Computed values

clean W(110) surface, Cl atom (in Cl3Hf; bonded to Hf) of the adsorbed product of the step HfCl4 → HfCl3* + Cl*, areal coverage of 0.88 per square nanometer / r²SCAN ΔSCF on r²SCAN+rVV10 geometries (remark: not checked against measurements; the product may have lower forms) / initial-state part of the Cl 2p3/2 shift (relative to Cl bonded to Hf in gaseous HfCl4, after adding the adsorbate-free surface's work function): -0.48 eV
hydroxylated α-Al2O3(0001) (15.3 bridging OH/nm²), C atom (in C4H10Ga; bonded to 3 H and C; one of 2 alike) of the adsorbed product of the step O-H* + GaEt3 → O-GaEt2* + C2H6, areal coverage of 0.73 per square nanometer / PBEsol ΔSCF on r²SCAN+rVV10 geometries (remark: its lab check passed, but had no case like this; the product may have lower forms) / core-level C 1s binding energy (from the vacuum level of the adsorbate-free surface, calibrated to one measured line): 288.75 eV
Si(ads) on Ru(10-11) / rev-vdW-DF2 (remark: this method missed its lab check) / formation energy (against SiH4(g) and H2(g)): -2.08 eV
Co(CO)3(NO) adsorbed on Co/Si-terminated CoSi(100) precovered with 20.5 Co per nm², 1.17 nm² cell / rev-vdW-DF2 (remark: this method missed its lab check on clean surfaces; an adsorbed state may be short-lived; it may split as it lands) / adsorption energy (negative if bound): -3.75 eV
clean (100) surface of TiN, bis(ethylcyclopentadienyl)ruthenium adsorbed on a full inhibitor layer of trichloro(propyl)silane (bound by Si(nPr)Cl3 → SiC3H7Cl2* + Cl*; 1.7 per nm²), less one molecule per cell,, supercell area of 1.78 nm² / r²SCAN+rVV10 (remark: not checked against measurements) / molecular adsorption energy (negative if bound): -1.65 eV
reaction WCl5(g) + 3/2 Si3H8(g) → WSi2(s) + 5/2 SiCl2(g) + 6 H2(g) / RPBE//rev-vdW-DF2 (remark: this method missed its lab check, putting depositions too far uphill) / electronic reaction energy: -0.90 eV / reaction free energy with each gas at 1 bar (200 °C): -4.44 eV / reaction free energy with each gas at 1 bar (300 °C): -5.10 eV / reaction free energy with each gas at 1 bar (400 °C): -5.76 eV
Pca2_1 Hf0.5Zr0.5O2:(Y,Ga) with 6.25% Y and 6.25% Ga on the cation sublattice and 3.12% charge-compensating V_O on the O sublattice, zero pressure, one Hf14Zr14Y2Ga2O62 SQS / r²SCAN+rVV10 (remark: not checked against measurements) / mean optical permittivity: 4.74
Ca3Ni7B2 (R-3m), r2SCAN structure / DFT-HSE06 / ballistic conductance per area (across the (0001) plane): 0.236 ×10¹⁵ S/m² / ballistic conductance per area (across the (10-10) plane): 0.180 ×10¹⁵ S/m² / ballistic conductance per area (across the (11-20) plane): 0.180 ×10¹⁵ S/m² / ballistic conductance per area (across the (10-11) plane): 0.183 ×10¹⁵ S/m²
β-Si3N4 (No. 176), Ge–O complex (Ge(Si)–O(i)), charge -1, spin 1/2, about C1 symmetry, nucleus: N with 3 Si at 1.74 to 1.75 Å, 2.54 Å from the atom with the most spin / DD-PBE0 on HSE06 geometries (remark: this charge is never the stable one) / isotropic ¹⁴N hyperfine coupling a: 5.21 MHz / axial ¹⁴N hyperfine coupling b (A∥ = a + 2b): 3.19 MHz / quadrupole coupling eQVzz/h of ¹⁴N: -2.41 MHz / net spin on the atom (in its Voronoi cell): 0.052 electrons
gas-phase oxidative addition Ru(chd)(CO)2 + H2 → RuH2(chd)(CO)2, chd: 1,3-cyclohexadiene / transition-state theory with Eckart tunneling on PW6B95-D3(BJ)//ωB97X-D3(BJ) (remark: the same calculation in ωB97M-V missed its lab check on rates; in ωB97M-V at 300 °C it's limited by collisions, so only an upper bound; a lower saddle may exist; overstated, as the saddle lies below the reactants; may be far slower at low pressure) / log10 of the rate constant in cm³ molecule⁻¹ s⁻¹ (100 °C, high-pressure limit): -9.1 / log10 of the rate constant in cm³ molecule⁻¹ s⁻¹ (200 °C, high-pressure limit): -9.7 / log10 of the rate constant in cm³ molecule⁻¹ s⁻¹ (300 °C, high-pressure limit): -10.1 / log10 of the rate constant in cm³ molecule⁻¹ s⁻¹ (400 °C, high-pressure limit): -10.4
amorphous SiO2 with 4.1 OH per 100 Å² of surface, MoO2Br2 adsorbed on a full inhibitor layer of bis(dimethylamino)dimethylsilane (bound by SiMe2(NMe2)2 + H* → SiC4H12N* + C2H7N; 2.1 per nm²), less one molecule per cell,, supercell area of 1.45 nm² / transition-state theory on HSE06-D3(BJ)//r²SCAN+rVV10 (remark: not checked against measurements; one patch of a glass that a learned potential made; the reference layer relaxed to a lower form; the slab has a lower form; with estimated vibrations) / Arrhenius activation energy of molecular desorption (400 °C): 0.78 eV / log10 of the rate constant of molecular desorption in s⁻¹ (250 °C): 10.3 / log10 of the rate constant of molecular desorption in s⁻¹ (400 °C): 12.0 / log10 of the rate constant of molecular desorption in s⁻¹ (550 °C): 13.0
4H-SiC(0001), with one OH on each top Si atom, ordered monolayer of the silanetriol C8H20O3Si (O-H* + R-Si(OH)3 → O-Si(OH)2R* + H2O, R = octyl), molecules packed at 4.88 per nm², 2 to a cell / r²SCAN+rVV10 on rev-vdW-DF2 geometries (remark: not checked against measurements; on the hexagonally stacked one of this polytype's two terraces; the silanes aren't cross-linked) / reaction energy per molecule (from the uncoated surface and the gas, negative if favourable): -0.46 eV